DFT-PBEsol gives Ti$_5$Cu$_2$Al$_3$ (P$\bar{1}$) a density of states within about 0.4 eV of the Fermi energy of 0.913 states/eV per atom.

DFT-PBEsol gives a neutral Ta antisite on the Ti site (Ta$_\text{Ti}$) in Ti$_2$TaNbC$_4$ (Pmmm) (32-atom supercell) a density of states within about 0.4 eV of the Fermi energy of 0.281 states/eV per atom.

r2SCAN+D3(BJ) gives Mo$_2$Ge$_3$ (C2/m) a density of states within about 0.4 eV of the Fermi energy of 0.521 states/eV per atom.

DFT-r2SCAN predicts that MnFe$_5$Co$_2$ (I4/mmm) has a density of states within about 0.4 eV of the Fermi energy of 0.640 states/eV per atom, a near-E$_F$ spin polarization of -47.34 % and a maximum local spin moment of 3.119 Bohr magnetons.

DFT-PBEsol gives a neutral Co monovacancy (V$_\text{Co}$) in Fe$_3$Co$_4$Si (I4/mmm) (32-atom supercell) a density of states within about 0.4 eV of the Fermi energy of 0.784 states/eV per atom, a near-E$_F$ spin polarization of -47.90 %, a total magnetic moment per cell of 52.86 Bohr magnetons and a maximum local spin moment of 2.760 Bohr magnetons.

DFT-r2SCAN predicts that Ag incorporated on the Cu sublattice (Ag$_\text{Cu}$) in Sc$_5$Fe$_2$Cu (Fmmm) (1-in-4 replacement) has a density of states within about 0.4 eV of the Fermi energy of 1.064 states/eV per atom.

DFT (LDA) gives VMo$_2$TaS$_8$ (P$\bar{6}$m2) a density of states within about 0.4 eV of the Fermi energy of 0.353 states/eV per atom, a near-E$_F$ spin polarization of -6.14 % and a maximum local spin moment of 0.572 Bohr magnetons.

HSEsol gives Rh$_2$WO$_6$ (P4$_2$/mnm) a density of states within about 0.4 eV of the Fermi energy of 0.005 states/eV per atom.

rVV10 gives P incorporated on the O sublattice (P$_\text{O}$) in Sr$_2$CoO$_2$Br$_2$ (I4/mmm) (1-in-10 replacement) (remark: doubtful: two programs disagree under rVV10) a density of states within about 0.4 eV of the Fermi energy of 0.322 states/eV per atom.

OFR2 predicts that Sb incorporated on the Sn sublattice (Sb$_\text{Sn}$) (site 1 of 2) in MoReSn$_2$S$_8$ (P1) (1-in-6 replacement) has a density of states within about 0.4 eV of the Fermi energy of 0.320 states/eV per atom.

optB88-vdW gives W incorporated on the Sc sublattice (W$_\text{Sc}$) in ScZrTe (P4/nmm) (1-in-8 replacement) a density of states within about 0.4 eV of the Fermi energy of 0.764 states/eV per atom.

DFT-r2SCAN gives Pb substituting for Cr in Cr3Ge (Pm-3n) (1 in 24) a density of states within about 0.4 eV of the Fermi energy of 0.800 states/eV per atom.

DFT-r2SCAN predicts that CuAl2-type Ta$_2$Ni has a density of states within about 0.4 eV of the Fermi energy of 0.851 states/eV per atom.

DFT-r2SCAN predicts that LaIr$_2$Ge (I4$_1$/amd) has a density of states within about 0.4 eV of the Fermi energy of 0.380 states/eV per atom.

DFT-PBEsol gives a neutral Si vacancy (next to 3 Ge and 1 Sn) in Sn2SiGe2 (P1) (30-atom cell) a density of states within about 0.4 eV of the Fermi energy of 0.212 states/eV per atom.

v2-sregTM gives Ru incorporated on the Ge sublattice (Ru$_\text{Ge}$) in Sc$_5$Ge$_3$ (P6$_3$/mcm) (1-in-12 replacement) a density of states within about 0.4 eV of the Fermi energy of 0.649 states/eV per atom.

DFT-HSE06 predicts that HfPdGa (P$\bar{6}$2c) has a density of states within about 0.4 eV of the Fermi energy of 0.260 states/eV per atom.

rVV10 predicts that Ti3CrTe8 (R-3m) has a density of states within about 0.4 eV of the Fermi energy of 0.487 states/eV per atom, a near-E$_F$ spin polarization of 14.14 % and a maximum local spin moment of 2.784 Bohr magnetons.

DFT-r2SCAN gives TiMnTe$_4$ (P$\bar{3}$m1) a density of states within about 0.4 eV of the Fermi energy of 0.461 states/eV per atom, a near-E$_F$ spin polarization of 44.15 % and a maximum local spin moment of 3.626 Bohr magnetons.

rev-vdW-DF2 predicts that a neutral Si monovacancy (V$_\text{Si}$) in TiNbSi$_2$As$_2$ (P4mm) (24-atom supercell) has a density of states within about 0.4 eV of the Fermi energy of 0.386 states/eV per atom.

DFT-HSE06 predicts that Sc$_3$Te$_2$S$_2$ (P$\bar{1}$) has a density of states within about 0.4 eV of the Fermi energy of 0.256 states/eV per atom.

r2SCAN+rVV10 gives HfTaSn$_2$S$_8$ (C2/m) a density of states within about 0.4 eV of the Fermi energy of 0.219 states/eV per atom.

r2SCAN+SOC predicts that Sr$_4$Ca$_3$Au$_2$ (C2/m) has a density of states within about 0.4 eV of the Fermi energy of 0.906 states/eV per atom.

mBEEF predicts that La$_8$AsTe$_4$S$_3$ (R$\bar{3}$m) has a density of states within about 0.4 eV of the Fermi energy of 0.455 states/eV per atom.

DFT-PBEsol predicts that HfZr2Ru9C3 (P-3m1) has a density of states within about 0.4 eV of the Fermi energy of 0.331 states/eV per atom and a mixing energy relative to HfRu$_3$C and ZrRu$_3$C in the Pm$\bar{3}$m structure of 0.095 meV atom⁻¹.

DFT-r2SCAN predicts that Zr incorporated on the Sn sublattice (Zr$_\text{Sn}$) in Cu3Au-type Ni$_3$Sn (1-in-8 replacement) has a density of states within about 0.4 eV of the Fermi energy of 0.741 states/eV per atom.

DFT-r2SCAN gives Cd incorporated on the Al sublattice (Cd$_\text{Al}$) in LaYPd$_4$Al$_2$ (P$\bar{6}$m2) (1-in-8 replacement) a density of states within about 0.4 eV of the Fermi energy of 0.518 states/eV per atom.

optPBE-vdW predicts that the neutral O interstitial (O$_\text{i}$) in CrRh$_7$ (Fm$\bar{3}$m) (32-atom supercell) has a density of states within about 0.4 eV of the Fermi energy of 1.238 states/eV per atom, a near-E$_F$ spin polarization of 13.87 %, a total magnetic moment per cell of 6.229 Bohr magnetons and a maximum local spin moment of 2.250 Bohr magnetons.

r2SCAN+SOC predicts that LaMo11Ir4 (P1) (far pair) (remark: doubtful: the cells may differ in a second way, such as a distortion that only some of them made, so their differences needn't come from the stated change) has a density of states within about 0.4 eV of the Fermi energy of 0.941 states/eV per atom.

mTASK gives CrIr$_3$ (Pm$\bar{3}$m) (remark: doubtful) a density of states within about 0.4 eV of the Fermi energy of 0.673 states/eV per atom, a near-E$_F$ spin polarization of 27.67 % and a maximum local spin moment of 3.056 Bohr magnetons.

DFT-PBEsol predicts that Sc$_2$Co$_7$NiAl$_2$ (P2$_1$) (dopant pair: middle) has a density of states within about 0.4 eV of the Fermi energy of 1.181 states/eV per atom, a near-E$_F$ spin polarization of -37.10 %, a total magnetic moment per cell of 10.33 Bohr magnetons, a maximum local spin moment of 0.945 Bohr magnetons and an energy of the pair relative to the two isolated defects of -0.003 eV.

WC predicts that a neutral Ti vacancy in TiMoN (P4/nmm) (24-atom cell) has a density of states within about 0.4 eV of the Fermi energy of 0.534 states/eV per atom.